Simulation summary

r²SCAN gives Sr3Ag2Mg2P4 (P-3m1) (remark: without LO-TO splitting) an ω$_{max}$(Γ) of 345 1/cm.
PBEsol predicts that Cs$_{2}$AlH$_{5}$ (P4/mmm, #123) (remark: without LO-TO splitting) has an ω$_{max}$(Γ) of 1468 1/cm.
SevenNet-l3i5+D3(BJ) (machine-learned potential) gives ZnIn2Se4 (R3m) (on the lattice of ZnIn2S4) (remark: without LO-TO splitting) an ω$_{max}$(Γ) of 277 1/cm.
PET-OMat-S (machine-learned potential) gives MgHfZnGa (Pmmm, #47) (remark: without LO-TO splitting) an ω$_{max}$(Γ) of 283 1/cm.
PBEsol gives FrCs$_{4}$HBr$_{4}$ (I4/m, #87) (+3% strain along [100], no Poisson relaxation) (remark: without LO-TO splitting) an ω$_{max}$(Γ) of 384 1/cm.
PET-OMAD-S (machine-learned potential) gives ikunolite (Bi$_{4}$S$_{3}$) (R$\bar{3}$m, #166) (remark: without LO-TO splitting) an ω$_{max}$(Γ) of 223 1/cm.
PET-OMAD-S (machine-learned potential) gives ZrAg2 (I4/mmm) (on the lattice of YAg2) (remark: without LO-TO splitting) an ω$_{max}$(Γ) of 158 1/cm.
PBEsol gives Hf2SnC (R3m) (remark: without LO-TO splitting) an ω$_{max}$(Γ) of 598 1/cm.
SG4 gives TiMoN (P4/nmm) (remark: without LO-TO splitting) an ω$_{max}$(Γ) of 636 1/cm.
r²SCAN gives CdH$_{4}$O$_{2}$Br$_{2}$ (C2/m, #12) (using the MgH$_{4}$O$_{2}$Br$_{2}$ cell parameters) (remark: without LO-TO splitting) an ω$_{max}$(Γ) of 3588 1/cm.
PET-MAD-S 1.6+D3(BJ) (machine-learned potential) predicts that Sr$_{3}$CaSe$_{8}$ (P2, #3) (+2.4% strain along [001], no Poisson relaxation) (remark: without LO-TO splitting) has an ω$_{max}$(Γ) of 254 1/cm.
PBEsol predicts that GaAl$_{2}$B$_{2}$N$_{5}$ (R3m, #160) (remark: without LO-TO splitting) has an ω$_{max}$(Γ) of 1182 1/cm.
PET-OMAD-S (machine-learned potential) gives BaAu$_{2}$Zn$_{2}$ (I4/mmm, #139) (remark: without LO-TO splitting) an ω$_{max}$(Γ) of 156 1/cm.
r²SCAN predicts that Pb$_{2}$CuO$_{4}$ (I4/mmm, #139) (remark: without LO-TO splitting) has an ω$_{max}$(Γ) of 581 1/cm.
r²SCAN gives NaHgSbSe$_{4}$ (I$\bar{4}$, #82) (remark: without LO-TO splitting) an ω$_{max}$(Γ) of 252 1/cm.
PBEsol gives Na$_{2}$ScSbS$_{4}$ (P2/m, #10) (remark: without LO-TO splitting) an ω$_{max}$(Γ) of 297 1/cm.